DFT results

[PBEsol + Landauer transport] silicon at a Σ5 (001) twist boundary in body-centered cubic tungsten, substituting for W, 1.99 solute atoms per nm² (remark: the same calculation in r2SCAN missed its lab check on pure metals' clean boundaries; may not be converged): ΔγGB (specific resistance change from the clean GB) = -0.36 fΩ m², ASR (area-specific resistance) = 1.53 fΩ m², mean electron reflectivity = 59.7 %, Landauer conductance per unit area = 0.3890 ×10¹⁵ S/m²
[r²SCAN ΔSCF on r²SCAN+rVV10 geometries] bare (10-10) β-Si3N4, S atom (bonded to 2 H, and to Si of the surface) of intact adsorbed H2S, coverage 0.76 per nm² (remark: not checked against measurements; less sure, as electrons probably drifted into a level that the hole pulls down): ΔBE(S 2p3/2) vs. gas-phase H2S (reference S bonded to 2 H) = 1.85 eV, final-state contribution to the S 2p3/2 core-level shift relative to S bonded to 2 H in gas-phase H2S = -1.81 eV
[rev-vdW-DF2] clean rutile SnO2(110), ordered monolayer of the alcohol C8H18O (R-OH → RO* + H*, R = octyl, H* on a surface anion), 4.66 molecules per nm², 2 per cell (remark: not checked against measurements; sensitive to the slab's thickness; protons moved, so the layer isn't quite the equation's product): energy change per molecule on reaction of the gas with the uncoated surface (negative if energy is released) = -1.88 eV, SAM formation energy per area vs the unfunctionalized surface and gas-phase precursor (favorable when negative) = -8.8 eV/nm²
[PBEsol on HSE06 geometries] monoclinic ZrO2 (space group P21/c), Ga on Zr's site next to Sc on Zr's site, charge -1, spin 1/2, about C1 symmetry, nucleus: Zr with 7 O at 2.05 to 2.28 Å, 2.28 Å from the atom with the most spin (remark: this charge is never the stable one): ⁹¹Zr nuclear quadrupole coupling constant (NQCC) = -35.3 MHz, net unpaired spin inside the atomic Voronoi polyhedron = -0.012 electrons
[r²SCAN+rVV10] N2H4 adsorbed on fluorinated bixbyite In2O3(111), with 3.4 bridging F per nm², coverage 0.56 per nm², intact: Bader charge on the adsorbate (net, positive for electron loss) = 0.16 e, E_vac(after adsorption) − E_vac(before adsorption) = -0.70 eV
[DD-r²SCAN + one-dimensional multiphonon theory with HSE06 coupling] wurtzite gallium(III) nitride, Si_{Ga}–V_{Ga} pair, net spin 2 μB at charge 0 and 1 μB at charge -1 (remark: the spin is unsure; from an extrapolated curve; such values missed their lab check badly, and real capture can be far faster): σn (direct multiphonon, 300 K, q = 0) = 4.6e-24 cm²
[r²SCAN with HSE06 band edges] cubic zinc sulphide, Sb_{Zn} (remark: the host's gap may be too narrow): trap level Et − Ev (2+/+) = 0.54 eV, trap depth Ec − Et (2+/+) = 2.83 eV, trap level Et − Ev (+/0) = 2.20 eV, trap depth Ec − Et (+/0) = 1.18 eV, trap level Et − Ev (0/−) = 2.97 eV, trap depth Ec − Et (0/−) = 0.40 eV
[HSE06 on r²SCAN geometries] amorphous InGaO_x (In/Ga = 1/2), Ga atom (bonded to 4 O at 1.78 to 1.84 Å), defect-free, quenched sample 7 (remark: such values missed their lab check; a learned potential made the glass): ⁷¹Ga quadrupole coupling C_Q (eQV_zz/h) = 10.2 MHz
[ωB97M-V/SMD//B3LYP-D4] first saddle point for Sn-N bond cleavage in SnF3-NHSn(OH)3, a cluster model of an oxidised tin nitride surface, by H3PO4 in water, 3 further explicit waters, etchant at 1 mol/L, a path on which the metal first binds the new group; at this point: Sn-O forms: Sn–N(leaving group) Wiberg bond index = 0.58, IAO atomic charge at the Sn centre = 2.06 e, leaving N atom charge (IAO) = -0.94 e, Wiberg bond index of the forming Sn–O bond = 0.05
[r²SCAN + T-matrix] zinc-blende indium(III) phosphide, Sc_{In}, neutral (remark: not checked against measurements): lowest resonance frequency in phonon scattering from the phase shifts, including broad resonances = 2.9 THz
[PBEsol on HSE06 geometries] theta-aluminum oxide, Hf_{Al}–Mg_{Al} pair, charge +1, spin 1/2, on the Al site with 6 O at a mean 1.93 Å and the Al site with 6 O at a mean 1.93 Å, about C1 symmetry, nucleus: Mg with 6 O at 1.97 to 2.09 Å, part of the defect, 2.08 Å from the atom with the most spin (remark: HSE06, which gave the structure, may spread the hole too far): e²qQ/h for ²⁵Mg = 4.54 MHz, net unpaired spin inside the atomic Voronoi polyhedron = -0.002 electrons
[r²SCAN with HSE06 band edges] YAG (Y3Al5O12) (space group Ia-3d), As on O's site, in the growth that favours it most, with chemical potentials relative to the elements of 0 eV for As and -4.3 eV for O (remark: an unsure finite-size correction; not checked against measurements): defect formation energy ΔHD,q (q = +7, EF = EV) = -8.04 eV